triclinic C$_7$H$_6$Cl$_2$N$_2$S [#2] | r²SCAN+rVV10 | electron effective mass for density of states calculations: 5.5 m_e | effective density of states in the conduction band at room temperature: 3.3e+20 cm^-3 | energy separation between the two lowest conduction bands: 0.13 eV | hole eff. mass: 5.2 m_e | m*$_{DOS}$,h: 6.9 m_e | N$_v$ at room temperature: 4.5e+20 cm^-3
monoclinic Ca$_2$ScTaN$_4$ [#10] | r²SCAN | electron effective mass for density of states calculations: 0.39 m_e | effective density of states in the conduction band at room temperature: 6.1e+18 cm^-3 | energy separation between the two lowest conduction bands: 2.32 eV | hole eff. mass: 0.48 m_e | m*$_{DOS}$,h: 0.50 m_e | N$_v$ at room temperature: 9e+18 cm^-3
orthorhombic Rb$_3$CuBr$_5$ [#72] | r²SCAN+rVV10 | electron effective mass for density of states calculations: 7.9 m_e | effective density of states in the conduction band at room temperature: 5.6e+20 cm^-3 | gap to the next-higher conduction band in the same spin channel: 0.00 eV | energy distance to the bottom of the conduction band of opposite spin: 3.96 eV | hole eff. mass: 3.2 m_e | m*$_{DOS}$,h: 2.7 m_e
hexagonal RbNaAuH$_3$ [#194] | r²SCAN | electron effective mass for density of states calculations: 0.92 m_e | effective density of states in the conduction band at room temperature: 2.2e+19 cm^-3 | energy separation between the two lowest conduction bands: 0.14 eV | hole eff. mass: 0.99 m_e | m*$_{DOS}$,h: 2.5 m_e | N$_v$ at room temperature: 1e+20 cm^-3
monoclinic Mn$_5$Cr$_3$O$_{16}$ [#8] | r²SCAN+U | electron effective mass for density of states calculations: 1.9 m_e | effective density of states in the conduction band at room temperature: 6.7e+19 cm^-3 | gap to the next-higher conduction band in the same spin channel: 0.18 eV | energy distance to the bottom of the conduction band of opposite spin: 1.48 eV | hole eff. mass: 3.1 m_e | m*$_{DOS}$,h: 2.2 m_e
trigonal CsRb$_3$Au$_6$S$_5$ [#157] | r²SCAN+rVV10 | electron effective mass for density of states calculations: 0.97 m_e | effective density of states in the conduction band at room temperature: 2.4e+19 cm^-3 | energy separation between the two lowest conduction bands: 0.52 eV | hole eff. mass: 5.4 m_e | m*$_{DOS}$,h: 9.7 m_e | N$_v$ at room temperature: 7.5e+20 cm^-3
Cu6VWSe8 [F-43m] | r²SCAN | electron effective mass for density of states calculations: 5.6 m_e | effective density of states in the conduction band at room temperature: 3.3e+20 cm^-3 | gap to the next-higher conduction band in the same spin channel: 0.04 eV | energy distance to the bottom of the conduction band of opposite spin: 0.01 eV | hole eff. mass: 2.1 m_e | m*$_{DOS}$,h: 3.6 m_e
monoclinic NaAu(IO$_3$)$_4$ [#14] | r²SCAN | electron effective mass for density of states calculations: 13 m_e | effective density of states in the conduction band at room temperature: 1.2e+21 cm^-3 | energy separation between the two lowest conduction bands: 0.00 eV | hole eff. mass: 7.7 m_e | m*$_{DOS}$,h: 8.5 m_e | N$_v$ at room temperature: 6.2e+20 cm^-3
K2Tl3InBr6 [C2/m] | r²SCAN+rVV10 | electron effective mass for density of states calculations: 0.93 m_e | effective density of states in the conduction band at room temperature: 2.2e+19 cm^-3 | energy separation between the two lowest conduction bands: 0.41 eV | hole eff. mass: 0.58 m_e | m*$_{DOS}$,h: 1.8 m_e | N$_v$ at room temperature: 6.2e+19 cm^-3
KFeBP2O8(OH) [P21/c] | r²SCAN+U | electron effective mass for density of states calculations: 30 m_e | effective density of states in the conduction band at room temperature: 4.2e+21 cm^-3 | gap to the next-higher conduction band in the same spin channel: 0.01 eV | hole eff. mass: 9.7 m_e | m*$_{DOS}$,h: 10 m_e | N$_v$ at room temperature: 8.2e+20 cm^-3
orthorhombic Li$_2$PdSe$_2$ [#36] | r²SCAN | electron effective mass for density of states calculations: 1.0 m_e | effective density of states in the conduction band at room temperature: 2.7e+19 cm^-3 | energy separation between the two lowest conduction bands: 0.68 eV | hole eff. mass: 1.1 m_e | m*$_{DOS}$,h: 1.2 m_e | N$_v$ at room temperature: 3.3e+19 cm^-3
orthorhombic As$_2$S$_3$ [#62] | r²SCAN+rVV10 | electron effective mass for density of states calculations: 1.6 m_e | effective density of states in the conduction band at room temperature: 5.2e+19 cm^-3 | energy separation between the two lowest conduction bands: 0.00 eV | hole eff. mass: 1.8 m_e | m*$_{DOS}$,h: 5.9 m_e | N$_v$ at room temperature: 3.6e+20 cm^-3
C13H16O4S [P21] | r²SCAN+rVV10 | electron effective mass for density of states calculations: 5.2 m_e | effective density of states in the conduction band at room temperature: 3e+20 cm^-3 | energy separation between the two lowest conduction bands: 0.00 eV | hole eff. mass: 13 m_e | m*$_{DOS}$,h: 10 m_e | N$_v$ at room temperature: 7.9e+20 cm^-3
triclinic LiCmW$_2$O$_8$ [#2] | r²SCAN | electron effective mass for density of states calculations: 9.3 m_e | effective density of states in the conduction band at room temperature: 7.1e+20 cm^-3 | gap to the next-higher conduction band in the same spin channel: 0.25 eV | hole eff. mass: 3.5 m_e | m*$_{DOS}$,h: 6.9 m_e | N$_v$ at room temperature: 4.6e+20 cm^-3
NaPb [I41/acd] | r²SCAN | electron effective mass for density of states calculations: 0.63 m_e | effective density of states in the conduction band at room temperature: 1.3e+19 cm^-3 | energy separation between the two lowest conduction bands: 0.00 eV | hole eff. mass: 0.16 m_e | m*$_{DOS}$,h: 0.22 m_e | N$_v$ at room temperature: 2.6e+18 cm^-3
triclinic C$_{32}$H$_{36}$Cl$_2$N$_4$O$_4$Ru [#2] | r²SCAN+rVV10 | electron effective mass for density of states calculations: 7.8 m_e | effective density of states in the conduction band at room temperature: 5.4e+20 cm^-3 | energy separation between the two lowest conduction bands: 0.41 eV | m*$_{DOS}$,h: 14 m_e | N$_v$ at room temperature: 1.3e+21 cm^-3 | energy offset between the first and second valence bands: 0.31 eV
rhombohedral Sr$_7$ZrSi$_6$O$_{21}$ [#148] | r²SCAN | electron effective mass for density of states calculations: 0.51 m_e | effective density of states in the conduction band at room temperature: 9.1e+18 cm^-3 | energy separation between the two lowest conduction bands: 0.30 eV | hole eff. mass: 5.2 m_e | m*$_{DOS}$,h: 7.8 m_e | N$_v$ at room temperature: 5.5e+20 cm^-3
monoclinic MnGeOTe [#11] | r²SCAN | electron effective mass for density of states calculations: 1.3 m_e | effective density of states in the conduction band at room temperature: 3.8e+19 cm^-3 | gap to the next-higher conduction band in the same spin channel: 0.00 eV | hole eff. mass: 0.37 m_e | m*$_{DOS}$,h: 0.73 m_e | N$_v$ at room temperature: 1.6e+19 cm^-3
orthorhombic K$_2$CuCl$_2$F$_2$ [#64] | r²SCAN | electron effective mass for density of states calculations: 8.7 m_e | effective density of states in the conduction band at room temperature: 6.4e+20 cm^-3 | gap to the next-higher conduction band in the same spin channel: 0.00 eV | energy distance to the bottom of the conduction band of opposite spin: 3.46 eV | hole eff. mass: 5.0 m_e | m*$_{DOS}$,h: 12 m_e
monoclinic SrPb$_2$MgCl$_8$ [#10] | r²SCAN+rVV10 | electron effective mass for density of states calculations: 1.7 m_e | effective density of states in the conduction band at room temperature: 5.4e+19 cm^-3 | energy separation between the two lowest conduction bands: 0.25 eV | hole eff. mass: 1.3 m_e | m*$_{DOS}$,h: 1.7 m_e | N$_v$ at room temperature: 5.6e+19 cm^-3
Ba2NiIrO6 [Fm-3m] | r²SCAN+U | electron effective mass for density of states calculations: 4.8 m_e | effective density of states in the conduction band at room temperature: 2.6e+20 cm^-3 | gap to the next-higher conduction band in the same spin channel: 0.00 eV | hole eff. mass: 6.8 m_e | m*$_{DOS}$,h: 9.1 m_e | N$_v$ at room temperature: 6.9e+20 cm^-3
tetragonal Cs$_2$AgNbO$_4$ [#82] | r²SCAN | electron effective mass for density of states calculations: 0.64 m_e | effective density of states in the conduction band at room temperature: 1.3e+19 cm^-3 | energy separation between the two lowest conduction bands: 1.21 eV | hole eff. mass: 4.9 m_e | m*$_{DOS}$,h: 12 m_e | N$_v$ at room temperature: 1.1e+21 cm^-3
monoclinic CsIr(PO$_4$)$_2$ [#12] | r²SCAN | electron effective mass for density of states calculations: 8.1 m_e | effective density of states in the conduction band at room temperature: 5.8e+20 cm^-3 | gap to the next-higher conduction band in the same spin channel: 0.23 eV | hole eff. mass: 8.8 m_e | m*$_{DOS}$,h: 13 m_e | N$_v$ at room temperature: 1.2e+21 cm^-3
orthorhombic Fr$_2$NiP$_2$ [#63] | r²SCAN+rVV10 | electron effective mass for density of states calculations: 1.6 m_e | effective density of states in the conduction band at room temperature: 5.2e+19 cm^-3 | energy separation between the two lowest conduction bands: 0.39 eV | hole eff. mass: 2.6 m_e | m*$_{DOS}$,h: 5.6 m_e | N$_v$ at room temperature: 3.3e+20 cm^-3
rhombohedral NH$_4$NaS [#166] | r²SCAN+rVV10 | electron effective mass for density of states calculations: 0.36 m_e | effective density of states in the conduction band at room temperature: 5.5e+18 cm^-3 | energy separation between the two lowest conduction bands: 1.96 eV | hole eff. mass: 4.3 m_e | m*$_{DOS}$,h: 10 m_e | N$_v$ at room temperature: 8e+20 cm^-3
monoclinic BaInNbO$_5$ [#15] | r²SCAN | electron effective mass for density of states calculations: 0.62 m_e | effective density of states in the conduction band at room temperature: 1.2e+19 cm^-3 | energy separation between the two lowest conduction bands: 0.41 eV | hole eff. mass: 3.7 m_e | m*$_{DOS}$,h: 6.0 m_e | N$_v$ at room temperature: 3.7e+20 cm^-3
monoclinic Li$_2$Fe(AsO$_4$)(CO$_3$) [#11] | r²SCAN+U | electron effective mass for density of states calculations: 14 m_e | effective density of states in the conduction band at room temperature: 1.2e+21 cm^-3 | gap to the next-higher conduction band in the same spin channel: 0.00 eV | hole eff. mass: 33 m_e | m*$_{DOS}$,h: 15 m_e | N$_v$ at room temperature: 1.4e+21 cm^-3
tetragonal CaY$_2$F$_8$ [#123] | r²SCAN | electron effective mass for density of states calculations: 2.4 m_e | effective density of states in the conduction band at room temperature: 9e+19 cm^-3 | energy separation between the two lowest conduction bands: 0.23 eV | hole eff. mass: 3.1 m_e | m*$_{DOS}$,h: 3.2 m_e | N$_v$ at room temperature: 1.4e+20 cm^-3
trigonal CsTlCeBr$_6$ [#163] | r²SCAN+rVV10 | electron effective mass for density of states calculations: 34 m_e | effective density of states in the conduction band at room temperature: 5.1e+21 cm^-3 | energy separation between the two lowest conduction bands: 0.00 eV | hole eff. mass: 16 m_e | m*$_{DOS}$,h: 18 m_e | N$_v$ at room temperature: 1.9e+21 cm^-3
monoclinic AgPdP$_2$O$_7$ [#5] | r²SCAN | electron effective mass for density of states calculations: 8.5 m_e | effective density of states in the conduction band at room temperature: 6.3e+20 cm^-3 | gap to the next-higher conduction band in the same spin channel: 1.00 eV | hole eff. mass: 2.2 m_e | m*$_{DOS}$,h: 5.3 m_e | N$_v$ at room temperature: 3e+20 cm^-3
BaCaV2O7 [Pnma] | r²SCAN | electron effective mass for density of states calculations: 6.4 m_e | effective density of states in the conduction band at room temperature: 4.1e+20 cm^-3 | energy separation between the two lowest conduction bands: 0.00 eV | hole eff. mass: 4.5 m_e | m*$_{DOS}$,h: 5.8 m_e | N$_v$ at room temperature: 3.5e+20 cm^-3
C14H20O5 [P21] | r²SCAN+rVV10 | electron effective mass for density of states calculations: 5.1 m_e | effective density of states in the conduction band at room temperature: 2.9e+20 cm^-3 | energy separation between the two lowest conduction bands: 0.32 eV | hole eff. mass: 36 m_e | m*$_{DOS}$,h: 18 m_e | N$_v$ at room temperature: 2e+21 cm^-3